[PBEsol] ZrSi₂ (zirconium disilicide) (Cmcm), fluorine displaced off-center from the silicon lattice site, Wyckoff 4c site of Si, shortest interatomic distance 2.60 Å (to Si) (remark: not checked against measurements): formation energy relative to the most stable F site in the extreme Zr-rich limit, where a native defect has zero formation energy = 0.09 eV, ΔE_f relative to the most stable F site (midpoint chemical potentials) = 0.09 eV